| Crystal | Case | Method | Remark | net charge on the reacting N atom from Hirshfeld population analysis of the transition state [e] |
|---|---|---|---|---|
| (101)-oriented alpha-cristobalite SiO$_2$ with a silanol number of 4.9 OH/nm2 (all single silanols) | reaction O-SiCl3* + H2O + pyridine → O-SiCl2(OH)* + pyridine·HCl (co-reactant's ligand exchange; following O-H* + SiCl4 → O-SiCl3* + HCl; the grafted Si is bonded to one O of the surface), periodic cell with a 1.63 nm² cross section | r2SCAN+rVV10 | the saddle covers only a later part of the step | 0.00 |